RbZnInAs2 (C2/m), (100) surface, 6.7 Å film / PET-OMAD-S (machine-learned potential) / surface energy 0.34 J/m²
CsInBiH (P3m1) / GGA-PBEsol / formation energy -0.25 eV per atom
Cu3AsS4 (P-43m) / optPBE-vdW / density of states within about 0.4 eV of the Fermi level 0.487 states/eV per atom
Al2Cu4Sr3 (C2/m), strontium-site potassium (15-fold site), 1 of 9 replaced / r²SCAN / substitution energy 1.19 eV
Hf4ZrSTe9, neutral Te vacancy (site 4 of 9) in a sheet, 30-atom cell / rev-vdW-DF2 / work function 4.71 eV
Cu3SbTe4 (I-42m), copper-site silver (site 2 of 2), 1 of 12 replaced / r2SCAN+SOC / density of states within about 0.4 eV of the Fermi level 0.345 states/eV per atom
Ba2Zn4AlSn3 (C222), Ni substituting for Zn (site 2 of 3), 1 in 12 / r²SCAN / substitution energy 0.48 eV
V3Mo (Fm-3m), neutral V vacancy (next to 8 V), 32-atom cell / DFT-LDA / density of states within about 0.4 eV of the Fermi level 1.367 states/eV per atom